DFT results

DFT-PBEsol predicts that InBiS (No. 156) has a mass density of 8.014 g/cm³, an avg. NN distance rNN of 2.861 angstrom, a unit cell dimension a of 3.651 angstrom, a lattice parameter c of 25.56 angstrom and a ⟨d⟩ from the S site to its 6 NNs of 2.872 angstrom.
DFT-PBE predicts that Sr5Sb3O12 (No. 2) (-1.6% [010] uniaxial strain) has a distance from Sr to its farthest first-shell neighbor of 3.097 angstrom and an average lateral strain of 0.502 %.
PBE+D3(BJ) predicts that Zr2Te2SeS (P3m1) has an E_form of -1.19 eV atom⁻¹.
PBE+D3(BJ) predicts that W3MoSe2Te6 (No. 6) (-1% isotropic strain within the (001) plane) has a unit cell dimension a of 6.182 angstrom, a b-axis length of 3.372 angstrom, a lattice parameter c of 13.46 angstrom, a mass density of 9.301 g/cm³, an avg. NN distance rNN of 2.641 angstrom and a shortest bond length from Te to its first coordination sphere of 2.684 angstrom.